DFT results

Q: What does r2SCAN + T-matrix and Boltzmann transport give for a Ta_C center in 4H-SiC (4H polytype, quasi-cubic (k) C site, charge +2, 1 unpaired electron, Ta relaxed off the site, no free-carrier scattering, averaged over directions) (remark: this method missed its lab check on dopants that give free carriers; the defect's scattering is probably a little low; leaves out scattering by the defect's spin or reorientation; rough, as it's largely extrapolated to long waves)?
A: The lattice thermal conductivity at 300 K (1e21 defects/cm³) is 27.8 W/(m K).

Q: What does PBEsol (partly with r2SCAN force constants) + T-matrix and Boltzmann transport give for a B_Ga center in GaInZnO4 (R3m, #160) (ordered model, neutral, 1e20 defects/cm³) (remark: the same calculation in r2SCAN missed its lab check; the real, disordered material conducts heat much less well)?
A: The lattice thermal conductivity at 300 K (along c) is 15.0 W/(m K).